Calculated properties

When V6CP2 in C2/m, #12 is calculated with r2SCAN, the C46 is -0.3 GPa.
We ran r2SCAN on Y5ScS6 in C2/m and found that its C11 is 162 GPa, its C12 is 55.9 GPa, its C13 is 81.2 GPa, its C22 is 164 GPa, its C23 is 81.8 GPa and its C33 is 137 GPa.
When HfCoNiSn in F-43m is calculated with r2SCAN, the C11 is 228 GPa, the C12 is 126 GPa and the C44 is 92.6 GPa.
We ran r2SCAN on Ti3TaN in C2/m and found that its C11 is 277 GPa, its C12 is 139 GPa, its C13 is 103 GPa, its C22 is 272 GPa, its C23 is 145 GPa and its C33 is 247 GPa.
We ran r2SCAN on La2Cu3Au in Fmmm, #69 and found that its C44 is 14.6 GPa, its C55 is 19.1 GPa and its C66 is 19.3 GPa.
We ran r2SCAN+U on La2FeGaO6 in P2_1/c, #14 and found that its C44 is 99.8 GPa, its C55 is 98.1 GPa, its C66 is 76.5 GPa, its C15 is 0.6 GPa, its C25 is 2.5 GPa and its C35 is -3.8 GPa.
We ran r2SCAN on Ni13Pd2 in P-1, #2 and found that its C24 is 7.4 GPa, its C25 is -2.6 GPa, its C26 is -2.1 GPa, its C34 is -16.4 GPa, its C35 is -4.5 GPa and its C36 is -2.7 GPa.
We ran r2SCAN on VNi2Pd6 in C2/m, #12 and found that its C46 is -1.7 GPa.
When CaY2ZrN4 in P2/m, #10 is calculated with r2SCAN, the C46 is -2.9 GPa.
We ran r2SCAN+U on Sr2LuWO6 in C2/m, #12 and found that its C46 is -7.8 GPa.
We ran r2SCAN on CaAg in Cmcm and found that its C44 is 21.3 GPa, its C55 is 22.0 GPa and its C66 is 15.5 GPa.
When V2OF4 in C2/c, #15 is calculated with r2SCAN+U, the C11 is 234 GPa, the C12 is 65.0 GPa, the C13 is 56.0 GPa, the C22 is 113 GPa, the C23 is 63.5 GPa and the C33 is 112 GPa.
When SrBi2Se4 in Cmcm, #63 is calculated with r2SCAN+rVV10, the C44 is 15.2 GPa, the C55 is 19.0 GPa and the C66 is 39.1 GPa.
We ran r2SCAN on Ca5Pd6P6 in Pmma and found that its C44 is 50.6 GPa, its C55 is 36.7 GPa and its C66 is 35.2 GPa.
When Ni2Ga in C2/m, #12 is calculated with r2SCAN, the C46 is -6.5 GPa.
When MgMnSc2O6 in R-3, #148 is calculated with r2SCAN+U, the C11 is 315 GPa, the C12 is 124 GPa, the C13 is 59.9 GPa, the C33 is 220 GPa, the C44 is 79.8 GPa and the C14 is 7.0 GPa.
We ran r2SCAN on Sr6MgPd in Amm2, #38 and found that its C11 is 27.8 GPa, its C12 is 11.5 GPa, its C13 is 7.4 GPa, its C22 is 28.1 GPa, its C23 is 3.1 GPa and its C33 is 27.3 GPa.
We ran r2SCAN on La3Ni4 in Immm, #71 and found that its C44 is 21.2 GPa, its C55 is 17.2 GPa and its C66 is 11.4 GPa.
We ran r2SCAN on LaHfSbO6 in P312 and found that its C11 is 263 GPa, its C12 is 130 GPa, its C13 is 94.6 GPa, its C33 is 153 GPa, its C44 is 57.8 GPa and its C15 is 19.7 GPa.
We ran r2SCAN on ScPt2Si3 in C2/m and found that its C11 is 264 GPa, its C12 is 121 GPa, its C13 is 108 GPa, its C22 is 253 GPa, its C23 is 147 GPa and its C33 is 221 GPa.
We ran r2SCAN on CaNiSi3 in Cmmm, #65 and found that its C11 is 208 GPa, its C12 is 63.6 GPa, its C13 is 39.8 GPa, its C22 is 264 GPa, its C23 is 48.5 GPa and its C33 is 177 GPa.
When Mn8Si in Fmm2, #42 is calculated with r2SCAN, the C44 is 94.7 GPa, the C55 is 98.7 GPa and the C66 is 99.8 GPa.
When SrAg5Te4 in Immm, #71 is calculated with r2SCAN+rVV10, the C44 is 7.5 GPa, the C55 is 2.4 GPa and the C66 is 12.0 GPa.
We ran r2SCAN+rVV10 on Ta3Te4S2 in C2/m, #12 and found that its C11 is 36.2 GPa, its C12 is 19.7 GPa, its C13 is 19.0 GPa, its C22 is 102 GPa, its C23 is 22.0 GPa and its C33 is 117 GPa.